{"formula": "LiNb2Ru3", "sg": "P-3m1", "xc": "G0W0@r2SCAN", "lifetime of electrons at 2 eV by G0W0 [fs]": 17.1, "inelastic mean free path of electrons at 2 eV by G0W0 [nm]": 4.6, "inelastic mean free path of electrons at 5 eV by G0W0 [nm]": 1.6, "lifetime of holes at 2 eV by G0W0 [fs]": 10.4, "inelastic mean free path of holes at 2 eV by G0W0 [nm]": 3.27}
{"formula": "Y2Mg3", "sg": "I4/mmm", "xc": "G0W0@r2SCAN", "lifetime of electrons at 2 eV by G0W0 [fs]": 3.4, "inelastic mean free path of electrons at 2 eV by G0W0 [nm]": 1.2, "inelastic mean free path of electrons at 5 eV by G0W0 [nm]": 0.4, "lifetime of holes at 2 eV by G0W0 [fs]": 2.8, "inelastic mean free path of holes at 2 eV by G0W0 [nm]": 1.6}
{"formula": "MgAu3", "sg": "P63/mmc", "xc": "G0W0@r2SCAN", "lifetime of electrons at 2 eV by G0W0 [fs]": 13.9, "inelastic mean free path of electrons at 2 eV by G0W0 [nm]": 18.5, "inelastic mean free path of electrons at 5 eV by G0W0 [nm]": 4.3, "lifetime of holes at 2 eV by G0W0 [fs]": 18.1, "inelastic mean free path of holes at 2 eV by G0W0 [nm]": 11.1}
{"formula": "1T-titanium ditelluride", "xc": "G0W0@r2SCAN", "lifetime of electrons at 2 eV by G0W0 [fs]": 3.1, "inelastic mean free path of electrons at 2 eV by G0W0 [nm]": 0.8, "inelastic mean free path of electrons at 5 eV by G0W0 [nm]": 1.7, "lifetime of holes at 2 eV by G0W0 [fs]": 7.2, "inelastic mean free path of holes at 2 eV by G0W0 [nm]": 3.23}
{"formula": "Zr₃TiN₄", "sg": "Pm-3m, #221", "xc": "G0W0@r2SCAN", "lifetime of electrons at 2 eV by G0W0 [fs]": 4.2, "inelastic mean free path of electrons at 2 eV by G0W0 [nm]": 2.0, "inelastic mean free path of electrons at 5 eV by G0W0 [nm]": 1.0, "lifetime of holes at 2 eV by G0W0 [fs]": 4.3, "inelastic mean free path of holes at 2 eV by G0W0 [nm]": 3.8}
{"formula": "LaYIn₆", "sg": "P4/mmm, #123", "xc": "G0W0@r2SCAN", "lifetime of electrons at 2 eV by G0W0 [fs]": 14.1, "inelastic mean free path of electrons at 2 eV by G0W0 [nm]": 5.1, "inelastic mean free path of electrons at 5 eV by G0W0 [nm]": 0.9, "lifetime of holes at 2 eV by G0W0 [fs]": 6.1, "inelastic mean free path of holes at 2 eV by G0W0 [nm]": 4.2}
{"formula": "MgAl2Si2", "sg": "P-3m1", "xc": "G0W0@r2SCAN", "lifetime of electrons at 2 eV by G0W0 [fs]": 10.6, "inelastic mean free path of electrons at 2 eV by G0W0 [nm]": 9.5, "inelastic mean free path of electrons at 5 eV by G0W0 [nm]": 2.76, "lifetime of holes at 2 eV by G0W0 [fs]": 8.5, "inelastic mean free path of holes at 2 eV by G0W0 [nm]": 6.7}
{"formula": "Nb3C2", "sg": "R-3m", "xc": "G0W0@r2SCAN", "lifetime of electrons at 2 eV by G0W0 [fs]": 8.9, "inelastic mean free path of electrons at 2 eV by G0W0 [nm]": 4.7, "inelastic mean free path of electrons at 5 eV by G0W0 [nm]": 0.9, "lifetime of holes at 2 eV by G0W0 [fs]": 7.3, "inelastic mean free path of holes at 2 eV by G0W0 [nm]": 1.88}
{"formula": "VWNi₆", "sg": "Pmm2, #25", "xc": "G0W0@r2SCAN", "lifetime of electrons at 2 eV by G0W0 [fs]": 4.4, "inelastic mean free path of electrons at 2 eV by G0W0 [nm]": 1.1, "inelastic mean free path of electrons at 5 eV by G0W0 [nm]": 1.2, "lifetime of holes at 2 eV by G0W0 [fs]": 3.7, "inelastic mean free path of holes at 2 eV by G0W0 [nm]": 0.5}
{"formula": "Pt₂Si (diplatinum silicide)", "sg": "P-62m, #189", "xc": "G0W0@r2SCAN", "lifetime of electrons at 2 eV by G0W0 [fs]": 21.7, "inelastic mean free path of electrons at 2 eV by G0W0 [nm]": 12.8, "inelastic mean free path of electrons at 5 eV by G0W0 [nm]": 2.5, "lifetime of holes at 2 eV by G0W0 [fs]": 14.4, "inelastic mean free path of holes at 2 eV by G0W0 [nm]": 2.1}
{"formula": "Ir₂AgGa", "sg": "P4/mmm, #123", "xc": "G0W0@r2SCAN", "lifetime of electrons at 2 eV by G0W0 [fs]": 5.6, "inelastic mean free path of electrons at 2 eV by G0W0 [nm]": 4.5, "inelastic mean free path of electrons at 5 eV by G0W0 [nm]": 2.3, "lifetime of holes at 2 eV by G0W0 [fs]": 2.6, "inelastic mean free path of holes at 2 eV by G0W0 [nm]": 0.79}
{"formula": "Ti₂ZnN", "sg": "Cmcm, #63", "xc": "G0W0@r2SCAN", "lifetime of electrons at 2 eV by G0W0 [fs]": 4.0, "inelastic mean free path of electrons at 2 eV by G0W0 [nm]": 0.9, "inelastic mean free path of electrons at 5 eV by G0W0 [nm]": 0.3, "lifetime of holes at 2 eV by G0W0 [fs]": 4.1, "inelastic mean free path of holes at 2 eV by G0W0 [nm]": 1.26}
{"formula": "MoCr₃", "sg": "Cmcm, #63", "case": "start: r²SCAN", "xc": "G0W0@r2SCAN", "lifetime of electrons at 2 eV by G0W0 [fs]": 6.8, "inelastic mean free path of electrons at 2 eV by G0W0 [nm]": 1.3, "lifetime of holes at 2 eV by G0W0 [fs]": 8.9, "inelastic mean free path of holes at 2 eV by G0W0 [nm]": 2.5, "inelastic mean free path of electrons at 5 eV by G0W0 [nm]": 1.2}
{"formula": "D019 YAl3", "sg": "P63/mmc", "xc": "G0W0@r2SCAN", "lifetime of electrons at 2 eV by G0W0 [fs]": 15.8, "inelastic mean free path of electrons at 2 eV by G0W0 [nm]": 8.8, "inelastic mean free path of electrons at 5 eV by G0W0 [nm]": 1.2, "lifetime of holes at 2 eV by G0W0 [fs]": 8.5, "inelastic mean free path of holes at 2 eV by G0W0 [nm]": 5.0}
{"formula": "Zr₂Co₂Zn", "sg": "Immm, #71", "xc": "G0W0@r2SCAN", "lifetime of electrons at 2 eV by G0W0 [fs]": 4.7, "inelastic mean free path of electrons at 2 eV by G0W0 [nm]": 1.5, "inelastic mean free path of electrons at 5 eV by G0W0 [nm]": 0.5, "lifetime of holes at 2 eV by G0W0 [fs]": 5.5, "inelastic mean free path of holes at 2 eV by G0W0 [nm]": 0.7}
{"formula": "V3B4", "sg": "Immm", "xc": "G0W0@r2SCAN", "lifetime of electrons at 2 eV by G0W0 [fs]": 5.4, "inelastic mean free path of electrons at 2 eV by G0W0 [nm]": 1.1, "inelastic mean free path of electrons at 5 eV by G0W0 [nm]": 0.47, "lifetime of holes at 2 eV by G0W0 [fs]": 10.1, "inelastic mean free path of holes at 2 eV by G0W0 [nm]": 2.6}
{"formula": "Pd₄Cu₅Sb", "sg": "P-1, #2", "xc": "G0W0@r2SCAN", "lifetime of electrons at 2 eV by G0W0 [fs]": 12.0, "inelastic mean free path of electrons at 2 eV by G0W0 [nm]": 11.1, "inelastic mean free path of electrons at 5 eV by G0W0 [nm]": 2.2, "lifetime of holes at 2 eV by G0W0 [fs]": 8.6, "inelastic mean free path of holes at 2 eV by G0W0 [nm]": 0.9}
{"formula": "LiRu₆P₄", "sg": "P-6m2, #187", "xc": "G0W0@r2SCAN", "lifetime of electrons at 2 eV by G0W0 [fs]": 5.4, "inelastic mean free path of electrons at 2 eV by G0W0 [nm]": 1.4, "inelastic mean free path of electrons at 5 eV by G0W0 [nm]": 0.7, "lifetime of holes at 2 eV by G0W0 [fs]": 2.9, "inelastic mean free path of holes at 2 eV by G0W0 [nm]": 0.6}
{"formula": "TiAl3C3", "sg": "P63/mmc", "xc": "G0W0@r2SCAN", "lifetime of electrons at 2 eV by G0W0 [fs]": 2.72, "inelastic mean free path of electrons at 2 eV by G0W0 [nm]": 0.6, "inelastic mean free path of electrons at 5 eV by G0W0 [nm]": 1.1, "lifetime of holes at 2 eV by G0W0 [fs]": 17.4, "inelastic mean free path of holes at 2 eV by G0W0 [nm]": 6.0}
{"formula": "GeAsTe2", "sg": "P4/mmm", "xc": "G0W0@r2SCAN", "lifetime of electrons at 2 eV by G0W0 [fs]": 8.8, "inelastic mean free path of electrons at 2 eV by G0W0 [nm]": 14.0, "inelastic mean free path of electrons at 5 eV by G0W0 [nm]": 2.8, "lifetime of holes at 2 eV by G0W0 [fs]": 12.4, "inelastic mean free path of holes at 2 eV by G0W0 [nm]": 14.4}
{"formula": "cubic perovskite BaNbO₃", "sg": "Pm-3m, #221", "xc": "G0W0@r2SCAN", "lifetime of electrons at 2 eV by G0W0 [fs]": 1.4, "inelastic mean free path of electrons at 2 eV by G0W0 [nm]": 0.6, "inelastic mean free path of electrons at 5 eV by G0W0 [nm]": 1.1}
{"formula": "Ru3Si", "sg": "P4/mmm", "xc": "G0W0@r2SCAN", "lifetime of electrons at 2 eV by G0W0 [fs]": 4.7, "inelastic mean free path of electrons at 2 eV by G0W0 [nm]": 3.35, "inelastic mean free path of electrons at 5 eV by G0W0 [nm]": 1.6, "lifetime of holes at 2 eV by G0W0 [fs]": 5.6, "inelastic mean free path of holes at 2 eV by G0W0 [nm]": 2.0}
{"formula": "TaNi3Pt4", "sg": "I4/mmm", "xc": "G0W0@r2SCAN", "lifetime of electrons at 2 eV by G0W0 [fs]": 7.5, "inelastic mean free path of electrons at 2 eV by G0W0 [nm]": 1.9, "inelastic mean free path of electrons at 5 eV by G0W0 [nm]": 1.3, "lifetime of holes at 2 eV by G0W0 [fs]": 1.9, "inelastic mean free path of holes at 2 eV by G0W0 [nm]": 0.4}
{"formula": "Co5Ga6", "sg": "Immm", "xc": "G0W0@r2SCAN", "lifetime of electrons at 2 eV by G0W0 [fs]": 4.9, "inelastic mean free path of electrons at 2 eV by G0W0 [nm]": 3.8, "inelastic mean free path of electrons at 5 eV by G0W0 [nm]": 2.0, "lifetime of holes at 2 eV by G0W0 [fs]": 3.0, "inelastic mean free path of holes at 2 eV by G0W0 [nm]": 0.2}
{"formula": "Sc₂S", "sg": "P4/nmm, #129", "xc": "G0W0@r2SCAN", "lifetime of electrons at 2 eV by G0W0 [fs]": 2.88, "inelastic mean free path of electrons at 2 eV by G0W0 [nm]": 0.7, "inelastic mean free path of electrons at 5 eV by G0W0 [nm]": 0.3, "lifetime of holes at 2 eV by G0W0 [fs]": 1.3, "inelastic mean free path of holes at 2 eV by G0W0 [nm]": 0.6}
{"formula": "LuNiGa2", "sg": "Cmcm", "xc": "G0W0@r2SCAN", "lifetime of electrons at 2 eV by G0W0 [fs]": 9.8, "inelastic mean free path of electrons at 2 eV by G0W0 [nm]": 4.0, "inelastic mean free path of electrons at 5 eV by G0W0 [nm]": 1.1, "lifetime of holes at 2 eV by G0W0 [fs]": 6.6, "inelastic mean free path of holes at 2 eV by G0W0 [nm]": 0.8}
{"formula": "Sc₅Se₄", "sg": "I4/m, #87", "xc": "G0W0@r2SCAN", "lifetime of electrons at 2 eV by G0W0 [fs]": 2.27, "inelastic mean free path of electrons at 2 eV by G0W0 [nm]": 0.4, "inelastic mean free path of electrons at 5 eV by G0W0 [nm]": 0.2, "lifetime of holes at 2 eV by G0W0 [fs]": 2.2, "inelastic mean free path of holes at 2 eV by G0W0 [nm]": 0.5}
{"formula": "YCuSi₂", "sg": "Cmcm, #63", "xc": "G0W0@r2SCAN", "lifetime of electrons at 2 eV by G0W0 [fs]": 13.1, "inelastic mean free path of electrons at 2 eV by G0W0 [nm]": 8.0, "inelastic mean free path of electrons at 5 eV by G0W0 [nm]": 1.3, "lifetime of holes at 2 eV by G0W0 [fs]": 14.7, "inelastic mean free path of holes at 2 eV by G0W0 [nm]": 8.04}
{"formula": "NaCoAs", "sg": "P4/nmm, #129", "xc": "G0W0@r2SCAN", "lifetime of electrons at 2 eV by G0W0 [fs]": 2.0, "inelastic mean free path of electrons at 2 eV by G0W0 [nm]": 0.8, "inelastic mean free path of electrons at 5 eV by G0W0 [nm]": 1.09, "lifetime of holes at 2 eV by G0W0 [fs]": 2.7, "inelastic mean free path of holes at 2 eV by G0W0 [nm]": 0.2}
{"formula": "SrAg2Bi2", "sg": "P4/nmm", "xc": "G0W0@r2SCAN", "lifetime of electrons at 2 eV by G0W0 [fs]": 18.6, "inelastic mean free path of electrons at 2 eV by G0W0 [nm]": 8.7, "inelastic mean free path of electrons at 5 eV by G0W0 [nm]": 1.32, "lifetime of holes at 2 eV by G0W0 [fs]": 6.4, "inelastic mean free path of holes at 2 eV by G0W0 [nm]": 3.4}
{"formula": "ScTi", "sg": "P-6m2, #187", "xc": "G0W0@r2SCAN", "lifetime of electrons at 2 eV by G0W0 [fs]": 3.34, "inelastic mean free path of electrons at 2 eV by G0W0 [nm]": 0.5, "inelastic mean free path of electrons at 5 eV by G0W0 [nm]": 0.3, "lifetime of holes at 2 eV by G0W0 [fs]": 1.6, "inelastic mean free path of holes at 2 eV by G0W0 [nm]": 0.6}
{"formula": "Ag₂SbTe", "sg": "P-6m2, #187", "xc": "G0W0@r2SCAN", "lifetime of electrons at 2 eV by G0W0 [fs]": 5.6, "inelastic mean free path of electrons at 2 eV by G0W0 [nm]": 2.4, "inelastic mean free path of electrons at 5 eV by G0W0 [nm]": 2.3, "lifetime of holes at 2 eV by G0W0 [fs]": 5.5, "inelastic mean free path of holes at 2 eV by G0W0 [nm]": 4.4}